Calculated properties

At the GGA-PBE level, Ag6SiMoO8 in R3 shows an elastic constant C33 of 81.06 GPa, an elastic constant C44 of 13.39 GPa, a Poisson's ratio (Voigt–Reuss–Hill average) of 0.386, a longitudinal acoustic velocity (polycrystalline average) of 3.159 km s⁻¹, an isotropic aggregate VS of 1.363 km s⁻¹ and a ΘD (elastic) of 182.7 K. According to PET-OMat-S (machine-learned potential), wurtzite MgTe in P63mc (+1% biaxial strain in the (0001) plane, other dimensions held) has a strain energy per atom of 1.662 meV per atom and a mean in-plane normal stress in the tension-positive convention of 0.758 GPa. At the PBEsol+D3(BJ) level, cubic caesium tin chloride in Pm-3m shows an arithmetic mean of the Voigt and Reuss shear moduli of 11.12 GPa, an isotropic Young's modulus in the Voigt–Reuss–Hill (VRH) scheme of 29.51 GPa, an elastic constant C11 of 66.30 GPa, an elastic constant C12 of 9.29 GPa and an elastic constant C44 of 5.20 GPa. At the GGA-PBE level, BaCaTi2O6 in P4/mmm (lattice parameters set to SrCaTi2O6 values) shows a calculated E_gap of 1.94 eV.